At the OFR2 level, Hf(Ti) in TiRu2NiAl2 intermetallic (P4mm) (1-in-4 replacement) (remark: doubtful: it includes the strain energy of another functional's geometry) shows a substitution energy of 0.28 eV.
According to HSE, Si(Al) (site 4 of 4) in IrCu2Al9 intermetallic (P4/mmm) (1-in-36 replacement) has an average DOS within approximately ±0.4 eV of the Fermi level of 0.278 states/eV per atom.
At the GFN1-xTB (tight binding) level, the tungsten molybdenum vanadium selenide W2MoVSe8 (Pmm2) (remark: doubtful: it relaxed to a cell whose proportions differ from the given one's by over 8%) shows an average DOS within approximately ±0.4 eV of the Fermi level of 0.471 states/eV per atom.
At the r²SCAN level, a neutral Sb-on-Ga antisite (next to 4 Sb) in In2Ga2AsSb3 (Pm) (32-atom cell) shows an average outward relaxation of the first-neighbor shell around the defect of 0.270 angstrom and a displacement d_max of the most displaced host atom of 0.272 angstrom.
At the rVV10 level, a sheet of TeSeF (P-1) (1 layer) shows an average nearest-neighbor distance of 2.439 angstrom, a thickness d from the bottommost to the topmost atom of 3.418 angstrom, a lattice parameter a of 3.717 angstrom and a b lattice parameter of 7.256 angstrom.
At the r²SCAN level, a (1 1 0) slab of thallium selenide Tl2Se5 (C2/m) (12.3 Å thick) (remark: doubtful: this method may have relaxed the cell to another structure than the given one) shows an electron affinity of 3.63 eV.
According to GGA-PBEsol, a neutral Ni vacancy (site 2 of 2) in FeCoNiB3 (Cm) (36-atom cell) has an average DOS within approximately ±0.4 eV of the Fermi level of 0.485 states/eV per atom, a spin polarization near the Fermi level of -2.43 %, a total spin moment m_s of the cell of 3.09 μB and a largest on-site spin moment of 0.716 μB.
According to GGA-PBEsol, Sn4Ge2PbSi (Cm) has a theoretical bandgap energy of 0.00 eV.
At the r2SCAN+D3(BJ) level, a Li2SiO3(1 1 0) slab (Cmc2_1) (4.7 Å thick) shows an ionization potential of 5.90 eV.
According to HSE, a (10-10) slab of Hf2Fe3Sn intermetallic (P6_3/mmc) (4.4 Å thick) has a theoretical bandgap energy of 0.00 eV.
According to HSE, an Al3Ga2PAs4(1 0 0) slab (Imm2) (8.0 Å thick) has an electron affinity of 3.96 eV.
According to r2SCAN+rVV10, V(Ni)[0] (next to 8 Ni and 4 Sb) in hafnium nickel antimonide HfNi6Sb (P4/mmm) (simulation box of 32 atoms) has an average DOS within approximately ±0.4 eV of the Fermi level of 0.545 states/eV per atom.